Simulation summary

r2SCAN+SOC predicts that CN₂Nb₂W (P6̄m2) has a calculated band gap Eg of 0.0 eV.